DFT results

band alignment in G0W0 (on r2SCAN's bands) run on tetragonal HfBr2F2 (P4/mmm), (001) surface finished: E_vac − E_VBM at the G0W0 level = 9.49 eV, EA (G0W0, most stable surface) = 3.68 eV
band alignment in G0W0 (on r2SCAN's bands) run on triclinic ordered W0.5Mo0.5O3 (P-1), (001) surface finished: E_vac − E_VBM at the G0W0 level = 9.00 eV, EA (G0W0, most stable surface) = 5.68 eV
band alignment in G0W0 (on r2SCAN's bands) run on monazite-type bismuth phosphate (P2_1/c), (011) surface finished: E_vac − E_VBM at the G0W0 level = 9.20 eV, EA (G0W0, most stable surface) = 3.14 eV
band alignment in G0W0 (on r2SCAN's bands) run on monoclinic Ca2O2Cl2 (C2/m), (001) surface finished: E_vac − E_VBM at the G0W0 level = 9.62 eV, EA (G0W0, most stable surface) = 2.65 eV
band alignment in G0W0 (on r2SCAN's bands) run on wurtzite aluminum arsenide (P6_3mc), (10-10) surface finished: E_vac − E_VBM at the G0W0 level = 6.32 eV, EA (G0W0, most stable surface) = 3.55 eV; vs expt.: AlAs (F-43m): ionisation energy 6 eV, electron affinity 3.5 eV (300 K)
band alignment in G0W0 (on r2SCAN's bands) run on hexagonal GaAuO2 (P6_3/mmc), (10-10) surface finished: E_vac − E_VBM at the G0W0 level = 6.01 eV, EA (G0W0, most stable surface) = 4.73 eV
band alignment in G0W0 (on r2SCAN's bands) run on trigonal BiPbSbO6 (P312), (0001) surface finished: E_vac − E_VBM at the G0W0 level = 6.43 eV, EA (G0W0, most stable surface) = 3.58 eV
band alignment in G0W0 (on r2SCAN's bands) run on rhombohedral TaScHg2O6 (R-3), (10-14) surface finished: E_vac − E_VBM at the G0W0 level = 7.21 eV, EA (G0W0, most stable surface) = 4.28 eV